Ga2 O9 Y4 [#14] | DFT (r2SCAN) | magnetic moment 0.00 μB per atom
Na5InC12(BH4)2 [#11] | r2SCAN+rVV10 | magnetic moment 0.00 μB per atom
Li16 Mo1 Ni4 O32 P7 [#1] | r2SCAN+U (remark: the magnetic order is undecided) | magnetic moment 0.02 μB per atom
As10 Cs3 Ga13 [#148] | r2SCAN+rVV10 | magnetic moment 0.00 μB per atom
Ge2 Nb4 Si2 Y1 Zr2 [#71] | DFT (r2SCAN) | magnetic moment 0.00 μB per atom
Bi3 Cs1 Ti11 [#164] | r2SCAN+rVV10 | magnetic moment 0.00 μB per atom
Ni2 Sc3 Y3 [#26] | DFT (r2SCAN) (remark: the magnetic order is undecided) | magnetic moment 0.09 μB per atom
Al5 Bi1 La12 Mg3 Se27 [#143] | DFT (r2SCAN) | magnetic moment 0.00 μB per atom